Calculated properties

At the PBEsol ΔSCF on r2SCAN+rVV10 geometries level, a surface Cu atom (bonded to H and 9 Cu, and to Si of the adsorbate; 0.1 Å above the adsorbate-free surface's top heavy atom; one of 2 alike) beside intact adsorbed SiH2(NHtBu)2 on bare Cu(111) (coverage 0.67 per nm²) (remark: its lab check passed, but had no case like this) shows a core-level Cu 2p3/2 binding energy (from the Fermi level, calibrated to one measured line) of 933.29 eV and a core-level Cu 2p3/2 binding-energy shift (relative to the substrate's own line) of 0.48 eV.